Calculated properties

When Au7CdInGa2 (space group C2) is calculated with BEEF-vdW (remark: doubtful: it relaxed to a cell whose proportions differ from the given one's by over 8%), the volume is 20.9 Å³/atom.
We ran HSE06 on AgBiOSe (space group P4/nmm) and found that its volume is 19.0 Å³/atom.